Calculated properties

| formula | system | method | remark | energy change from the stoichiometric interface (relative to O2 at 0 K, uncorrected) [eV per O removed] |
|---|---|---|---|---|
| a shorted capacitor of polar (Pca21) Hf0.5Zr0.5O2 (001) between Ti-ended TiN(111) electrodes | 8 cation planes thick, ordered alloy, rock-salt TiN strained to fit the film, abrupt single-domain model, polarization counted from cubic fluorite, with 1 O removed for each outermost cation at its top interface, polarized away from the top interface | PBEsol with a finer k-mesh on r2SCAN+rVV10 geometries | not checked against measurements; an energy is sensitive to spin; the film became distorted at an interface; the reference film became distorted at an interface; includes any change in the interface's reconstruction | 5.34 |